Simulation summary

compound & method & remark & result \\
\hline
glassy tungsten-silicon (90 at.% W and 10 at.% Si) & DFT (r2SCAN) & a learned potential made the glass; some cells are partly ordered & density 17.4 g cm⁻³ \\
Ga₀.₃₅Zr₀.₂₅In₀.₂₃Zn₀.₁₇Ox glass & r2SCAN+rVV10 & a learned potential made the glass & density 5.659 g cm⁻³; Young's modulus E 110.963 GPa; mean cation coordination number 5.238; average nearest-neighbor bond length 2.044 angstrom; energy of formation ΔE_f -2.348 eV/atom \\
Hf₀.₄₆Al₀.₃₈Si₀.₁₆Ox glass & r2SCAN+rVV10 & a learned potential made the glass & density 6.308 g cm⁻³; Young's modulus E 131.674 GPa; mean cation coordination number 5.359; average nearest-neighbor bond length 1.954 angstrom; energy of formation ΔE_f -3.401 eV/atom \\
Sn₀.₇₅In₀.₁₄W₀.₁₁Ox glass & r2SCAN+rVV10 & a learned potential made the glass & density 6.642 g cm⁻³; Young's modulus E 108.740 GPa; mean cation coordination number 5.805; average nearest-neighbor bond length 2.060 angstrom; energy of formation ΔE_f -1.803 eV/atom \\